DFT results

Calculations on (Ba, Hf) co-substituted perovskite SrTiO3 (4 Ba on Sr sites and 4 Hf on Ti sites per 8 formula units) (stress-free SQS, single configuration, sp. gr. Cc, pseudocubic c ≥ b ≥ a) with PBEsol on r2SCAN+rVV10 geometries (remark: not checked against measurements) yield an avg. Sr Born effective charge (BEC, aa component) of 2.51 e, an average Born effective charge of Sr along the b axis of 2.63 e, a mean Z*cc(Sr) of 2.63 e, an avg. Ba Born effective charge (BEC, aa component) of 2.78 e, an average Born effective charge of Ba along the b axis of 2.72 e and a mean Z*cc(Ba) of 2.72 e.